First-principles data

LaRhBN in P4/nmm by PBEsol → C33 318.4 GPa, C44 66.73 GPa, Poisson's ratio (Hill) 0.321, polycrystalline longitudinal elastic wave velocity vl 5.874 km s⁻¹, polycrystalline transverse sound velocity 3.016 km s⁻¹, θD from elastic constants 420.1 K